Computed values

According to RPBE ΔSCF on r2SCAN+rVV10 geometries, a C atom (in CH3; bonded to 3 H, and to 3 Mo of the surface; one of 2 alike) of reacted InMe3 (split into CH3In (on Mo) and 2 × CH3 (on Mo)) on adsorbate-free Mo(110) (0.89 nm⁻² coverage) (remark: its lab check passed, but had no case like this; other products may be lower) has a C 1s binding energy (referenced to the Fermi level, calibrated to one measured line) of 284.25 eV.